Task: estimate the PBE0-D3(BJ)/SMD//B3LYP-D4 result for the silicon nitride wet-etch step in which two HF molecules cleave the Si-N bond of the model cluster Si(NH<sub>2</sub>)<sub>3</sub>-NHSiH<sub>3</sub> in water (associative mechanism, 3 additional explicit waters, preformed etchant complex at 1 mol/L) (remark: this method missed its lab check; the change with temperature is unreliable; probably overstates the barrier, as another protonated group would leave first; ωB97M-V's Si-N barriers are far below those from measured etch rates).
Answer: log10 of the Eyring rate per bond in s⁻¹ (80 °C, 1 mol/L of preassociated etchant) 6.0

Q: What does transition-state theory on ωB97M-V//r2SCAN+rVV10 give for the reaction Ru(tmm)(CO)3 → Ru(tmm)(CO)2* + CO (Ru(tmm)(CO)3 = tricarbonyl(trimethylenemethane)ruthenium) at a full inhibitor layer of butanoic acid (bound by nPrCOOH + OH* → C4H7O2* + H2O; 3.4 per nm²) on a-SiO<sub>2</sub> with an OH site density of 4.1 sites/nm² (in-plane cell area 1.45 nm², pressure of the gas 10 Pa) (remark: not checked against measurements; one patch of a glass that a learned potential made; the separated products may be too high; the slab has a lower form; with estimated vibrations)?
A: The Arrhenius activation energy of desorption of the gaseous product (250 °C) is 0.30 eV and the log10 of the rate constant of desorption of the gaseous product in s⁻¹ (250 °C) is 12.2.

Q: What does harmonic transition-state theory on rev-vdW-DF2 give for the splitting of surface-bound Si<sub>2</sub>H<sub>6</sub> into 2 surface-bound SiH<sub>3</sub> fragments on molybdenum(110) with a pre-existing bromine coverage of 3.6 atoms per nm² (supercell area of 1.12 nm²) (remark: this method missed its lab check on clean surfaces' barriers; only an estimate, as no saddle converged; further bonds break past the saddle)?
A: The log10 of the reaction probability per collision from the gas (300 °C, if the layer doesn't block it) is 0.0.

Task: estimate the r2SCAN on HSE06 geometries result for the O<sub>i</sub>–S<sub>Si</sub> pair in Si (charge +1, spin 1/2, about C1 symmetry, nucleus: Si with 3 Si at 2.31 to 2.32 Å, with the most spin).
Answer: net spin on the atom (in its Voronoi cell) 0.450 electrons

Q: What does one-shot HSE06 on r2SCAN+rVV10 orbitals and geometries give for a free-standing (001) slab of polar orthorhombic (Pca21) Hf<sub>0.5</sub>Zr<sub>0.5</sub>O<sub>2</sub> with 8 cation layers (P<sub>s</sub> along c, interleaved Hf and Zr atomic layers, each surface carrying 2 H<sub>2</sub>O and the positive one donating 1 H⁺ to the negative one, counts per 26 Å² cell) (remark: not checked against measurements; sensitive to the arrangement of H; the k-mesh can miss a band edge)?
A: The electron affinity (from the bulk band edge, polarization's positive face) is 1.03 eV and the electron affinity (from the bulk band edge, polarization's negative face) is 0.31 eV.

Q: What does DFT-r2SCAN give for an O atom (bonded to 2 In and 2 Ga; 3.43 Å from the defect) at an O vacancy holding one H (charge -1; as H on metal; the missing O was bonded to 3 In and 1 Ga; nearest metals In at 2.0 Å, Ga at 2.1 Å, In at 2.2 Å, In at 2.4 Å and Ga at 3.2 Å) in amorphous In-Ga oxide (In:Ga = 1:1) (remark: such values missed their lab check; a learned potential made the glass; it may ionize in a larger cell; metals trap two of the electrons, and in HSE06 such forms are almost never as stable as charge +1)?
A: The quadrupole coupling C_Q of ¹⁷O is 3.01 MHz and the field-gradient asymmetry η is 0.09.

Q: What does B2GP-PLYP-D3(BJ)//ωB97X-D3(BJ) give for the gas-phase dissociative electron attachment e⁻ + SnF3Br → SnF2Br⁻ + F (remark: not checked against measurements)?
A: The thermochemical threshold energy at 0 K is 0.38 eV.

Q: What does r2SCAN-D4//PBE0-D3(BJ) give for the gas-phase reaction MoCpH(CO)3 → MoCp(CO)3 + H (remark: not checked against measurements)?
A: The bond dissociation enthalpy at 298 K is 275.8 kJ/mol.